According to DD-PBE0 on HSE06 geometries, an Al-on-Hf substitution complexed with a N-on-O substitution (AlHf–NO) in monoclinic hafnium oxide (P21/c) (charge -1, spin 1/2, on the O site with 3 Hf at a mean 2.08 Å, about C1 symmetry, nucleus: Hf with 6 O at 2.03 to 2.28 Å and 1 N at 2.17 Å, 2.17 Å from the atom with the most spin) (remark: this charge is never the stable one; the isotropic part lacks core polarization) has an isotropic hyperfine coupling constant of ¹⁷⁷Hf of -26.9 MHz and a dipolar ¹⁷⁷Hf hyperfine coupling constant T (A∥ = a_iso + 2T) of 1.14 MHz.